Computed values

CsBeCl3 (space group Cmc2_1, orthorhombic); MS2; direction-averaged hole mass mh (harmonic mean): 2.411 m₀
BaAs2O4 (space group R-3m, rhombohedral); r2SCAN+D4; direction-averaged hole mass mh (harmonic mean): 0.932 m₀
BaSr3Ca2O6 (space group C2/m, monoclinic); GGA-PBEsol (remark: doubtful); direction-averaged hole mass mh (harmonic mean): 0.817 m₀
YPb2NbO6 (space group C2/m, monoclinic); r2SCAN+rVV10; direction-averaged hole mass mh (harmonic mean): 0.779 m₀
CsIrS2 (space group R-3m); GGA-PBEsol; direction-averaged hole mass mh (harmonic mean): 0.719 m₀; G_Hill: 45.25 GPa; E_VRH: 113.8 GPa; stiffness matrix element C11: 178.3 GPa; stiffness matrix element C12: 51.13 GPa
CaMgSe2 (space group P4/mmm, tetragonal); AM05; direction-averaged hole mass mh (harmonic mean): 0.319 m₀; structural energy difference relative to the R-3m form: 36.81 meV/atom
Sr3Ag2Mg2P4 (space group P-3m1, trigonal); AM05; direction-averaged hole mass mh (harmonic mean): 0.148 m₀
LiZnBO3 (space group P-1, triclinic); r²SCAN (remark: doubtful); direction-averaged hole mass mh (harmonic mean): 2.645 m₀
PoTeCl2 (space group C2/m); r2SCAN+D3(BJ) (remark: doubtful); direction-averaged hole mass mh (harmonic mean): 0.533 m₀
BaCuAgO2 (space group C2/c, monoclinic); r2SCAN+rVV10; direction-averaged hole mass mh (harmonic mean): 0.889 m₀; ΔH_mix relative to BaCu2O2 (I41/amd) and BaAg2O2 (I41/amd): -11.80 meV/atom
LuGe2TaO8 (space group I-4); r2SCAN+D3(BJ)-ATM (remark: doubtful); direction-averaged hole mass mh (harmonic mean): 3.506 m₀
NaK2I3 (space group I4/mmm); TM; direction-averaged hole mass mh (harmonic mean): 1.063 m₀
Ce3SnO8 (space group Pm-3m); r²SCAN; direction-averaged hole mass mh (harmonic mean): 2.083 m₀
SnGe5N8 (space group Pm); HSEsol+SOC (remark: doubtful); direction-averaged hole mass mh (harmonic mean): 4.798 m₀
NaInH4 (space group Cmcm, orthorhombic); optB88-vdW; direction-averaged hole mass mh (harmonic mean): 1.009 m₀
ordered Sr0.8Ca0.2Te (space group I4/mmm, tetragonal); GGA-PBEsol; direction-averaged hole mass mh (harmonic mean): 0.325 m₀; G_Hill: 22.38 GPa; E_VRH: 55.74 GPa; stiffness matrix element C11: 64.69 GPa; stiffness matrix element C12: 33.69 GPa
CuAgZnGeS4 (space group I-4); mBJ; direction-averaged hole mass mh (harmonic mean): 0.790 m₀
SrBiBS4 (space group C2/m, monoclinic); r2SCAN+D3(BJ)-ATM; direction-averaged hole mass mh (harmonic mean): 0.645 m₀
BeMg3S2Te2 (space group R3m, rhombohedral); r²SCAN; direction-averaged hole mass mh (harmonic mean): 0.480 m₀
Mg2Sn2GeO8 (space group C2, monoclinic); GGA-PBEsol (remark: doubtful); direction-averaged hole mass mh (harmonic mean): 2.496 m₀
Zr2Pd2AlSb (space group I-42d, tetragonal); r2SCAN+rVV10 (remark: doubtful); direction-averaged hole mass mh (harmonic mean): 0.646 m₀
RbBaP (space group F-43m, cubic); r²SCAN (remark: doubtful); direction-averaged hole mass mh (harmonic mean): 1.270 m₀
B5N4As (space group I-4, tetragonal); r²SCAN; direction-averaged hole mass mh (harmonic mean): 0.570 m₀
YAgTe2 (space group P2/m, monoclinic); DFT-LDA; direction-averaged hole mass mh (harmonic mean): 0.196 m₀